Simulation summary

Crystal  Symmetry  System  Functional  Remark  Result
Sn  I41/amd  β-tin-type (A5) structure, tensile loading along [110] with all remaining stresses relaxed to zero  r²SCAN  -  lateral strain in the [001] direction at 15% elongation -2.9 %
monoclinic HfO2  -  Sc_Hf–C_O complex, lowest-energy configuration for each charge state  DD-r²SCAN  the supercell may bias an open shell's anisotropy; not checked against measurements  lowest eigenvalue of the elastic dipole tensor in charge state +2, with the Fermi level at the VBM (positive for lattice expansion) -8.9 eV; intermediate principal value of the elastic dipole tensor (positive = expansive) for charge state +2, Fermi level at the VBM -0.2 eV; P_1 in the +2 charge state for E_F = E_v (elastic dipole principal values ordered P_1 ≥ P_2 ≥ P_3, positive for dilatation of the crystal) 3.0 eV
2H-WSe2:Br (P63/mmc, 6.25% Se-site substitution, [Br] = 2.0×10²¹ cm⁻³)  -  non-SOC calculation, bulk layered phase, ordered array of charge-neutral dopants, undoped lattice constants from r2SCAN+rVV10  r²SCAN on r²SCAN+rVV10 geometries  the same calculation in HSE06 missed its lab check  m*_e,opt of the undoped host in the RBA at matched carrier density 0.635 m_e; bare plasma frequency ω_p of the pristine host under rigid-band n-type doping to the same carrier density 2.09 eV
α-cristobalite SiO2(101) with a single-silanol density of 4.9 nm⁻²  -  band of the rock of CH3 bonded to Si (mixed with the antisymmetric Si-C stretch of CH3 bonded to Si; the 2nd highest in wavenumber of 3 such; 2 modes per cell) at the reacting site before the step O-SiMe3* + Sn(NMe2)4 → O-Sn(NMe2)3* + SiMe3(NMe2) (earlier: SiMe3(NMe2) binds at O-H and loses NMe2 as HNMe2), in-plane cell area of 1.6 nm²  rev-vdW-DF2  not checked against measurements  integrated IR absorption intensity per cell, polarised along the surface normal 0.3 km/mol
the reactant complex of the gas-phase reaction Ru(dmbd)(CO)2 + Si(CH3)(OSiH3)3 → Ru(Si(OSiH3)3)(dmbd)(CH3)(CO)2  -  singlet; second reactant: a molecular model of a methyl; surface modeled: a low-k organosilicate; dmbd: 2,3-dimethylbutadiene  PW6B95-D3(BJ)//ωB97X-D3(BJ)  not checked against measurements  298 K enthalpy referenced to the isolated reactants -119.7 kJ/mol
bare rutile TiO2(110)  -  ordered monolayer of the thiol C12H10S (R-SH → RS* + H*, R = biphenyl-4-yl, H* on a surface anion), 3.49 molecules per nm², 2 per cell  rev-vdW-DF2  sensitive to the slab's thickness  average number of bonds to the surface 1 per molecule; average S–Ti bond length (molecule–surface) 2.44 Å
a-In–Ga–Zn–O with cation ratio In:Ga:Zn = 1:1:2  -  O atom (bonded to 1 In, 2 Ga and 1 Zn at 1.84 to 2.32 Å), defect-free, melt-quenched sample 8  r²SCAN  such values missed their lab check; a learned potential made the glass  C_Q(¹⁷O) 2.73 MHz; η_Q 0.71
gaseous P(OH)  -  name: hydroxophosphorus  binary-encounter-Bethe (BEB) theory on G0W0 levels//ωB97X-D3(BJ)  not checked against measurements  Maxwellian-averaged ionization rate coefficient at an electron temperature of 2 eV 2.9e-16 m³/s; Maxwellian-averaged ionization rate coefficient at an electron temperature of 3 eV 1.8e-15 m³/s; Maxwellian-averaged ionization rate coefficient at an electron temperature of 5 eV 9.8e-15 m³/s; Maxwellian-averaged ionization rate coefficient at an electron temperature of 10 eV 4.4e-14 m³/s
zirconium boride ZrB2  P6/mmm  yttrium diffusing by the vacancy mechanism, Zr-site substitutional–vacancy pair, vacancy also on the Zr site  r²SCAN  not checked against measurements; may not be converged with the cell's size  binding energy of the solute–vacancy pair (positive values mean binding) -0.17 eV
diffusion of the interstitial B along the Σ5 (310)[001] symmetric tilt grain boundary in fluorite NiSi2  -  -  RPBE  not checked against measurements; some host atoms leave their sites in the lowest form  point-defect segregation energy from bulk NiSi2 (negative if exothermic) -2.79 eV
gas-phase dissociative ionization e⁻ + Sb(SiMe3)Cl2 → SbCl2⁺ + SiMe3 + 2 e⁻  -  -  r²SCAN-D4//ωB97X-D3(BJ)  not checked against measurements  thermochemical threshold at 0 K 10.71 eV
the reaction (CH3)3CNH2* → CH3C(CH2)(CH3)NH2* + H* on Rh(111) precovered with 3.0 CH2CHCH2 per nm²  -  1.01 nm² cell  optB88-vdW//rev-vdW-DF2  the same calculation in rev-vdW-DF2 missed its lab check on clean surfaces' barriers; any barrier to entering the layer is left out  apparent activation energy relative to the gas-phase reactant 0.22 eV
MoCl4 adsorbed on Si-terminated tetragonal MoSi2(112) precovered with 5.6 I per nm²  -  1.24 nm² cell  rev-vdW-DF2  the surface itself rearranges; the layer rearranges into a higher form than its reference, and a lower one may exist; the search may have missed a lower arrangement of the layer  net QTAIM charge on the adsorbate -1.23 e; ΔΦ (after minus before adsorption) 0.23 eV; maximum harmonic vibrational wavenumber of the adsorbate 332 cm^-1
transition state of the gas-phase ligand exchange Mo(CH2CHCH2)Cp(CO)2 + BCl3 → MoCpCl(CO)2 + BCl2CH2CHCH2  -  step 2 of 2 along the singlet reaction coordinate  ωB97X-D3(BJ)  -  imaginary frequency magnitude 43 cm^-1; sum of Hirshfeld charges on the atoms of the first reactant 0.28 e
amorphous GaZnO_x (Ga/Zn = 1/5)  -  O atom (bonded to 4 Zn; 3.32 Å from the defect) at an O vacancy (charge 0; the missing O was bonded to 1 Ga and 3 Zn; nearest metals Zn at 1.5 Å, Zn at 1.6 Å, Zn at 1.6 Å, Ga at 2.6 Å and Zn at 3.2 Å)  r²SCAN  such values missed their lab check; a learned potential made the glass  C_Q(¹⁷O) 1.88 MHz; η_Q 0.53
gallium nitride GaN  -  Ce_Ga, charge state +1, free-carrier scattering neglected, defect concentration 1 × 10²⁰ cm⁻³  PBEsol (partly with r²SCAN force constants) + T-matrix and Boltzmann transport  the same calculation in r2SCAN missed its lab check on dopants that give free carriers; the defect's scattering is probably a little low  average phonon-defect scattering rate at 1 THz due to force-constant changes only 0.54 ns⁻¹; average phonon-defect scattering rate at 1.5 THz due to force-constant changes only 3.5 ns⁻¹; average phonon-defect scattering rate at 2 THz due to force-constant changes only 19 ns⁻¹; average phonon-defect scattering rate at 3 THz due to force-constant changes only 210 ns⁻¹; average phonon-defect scattering rate at 4 THz due to force-constant changes only 63 ns⁻¹; average phonon-defect scattering rate at 6 THz due to force-constant changes only 33 ns⁻¹